H-ended Si(110), one H bonded to each top-layer Si atom, reaction Si-H* + MoO2Cl2 → Si-MoO2Cl* + HCl (ligand exchange on a hydrogen-ended surface), 1.25 nm² cell by rev-vdW-DF2//r2SCAN+rVV10 (remark: not checked against measurements) -> E_a (relative to the adsorbed state) 1.78 eV, apparent barrier referenced to separated reactants 1.46 eV, backward barrier from the adsorbed products 0.85 eV, overall reaction barrier, maximum energy rise from any state to a subsequent state, including product desorption 1.78 eV
short-circuited Pt/PbTiO3/Pt heterostructure (tetragonal P4mm film, all layers (001)-oriented), 17 cation planes thick, ending in PbO, fcc Pt strained to fit the film, abrupt single-domain model, with Sr in place of all the outermost cations at its top interface, polarized toward the top interface, planes counted from the interface that the polarization points away from by r2SCAN+rVV10 (remark: not checked against measurements) -> LDOS at E_F (cation plane 13) 0.00030 per eV per cation, LDOS at E_F (cation plane 14) 0.042 per eV per cation, LDOS at E_F (cation plane 15) 0.00057 per eV per cation, LDOS at E_F (cation plane 16) 0.034 per eV per cation, LDOS at E_F (cation plane 17) 0.035 per eV per cation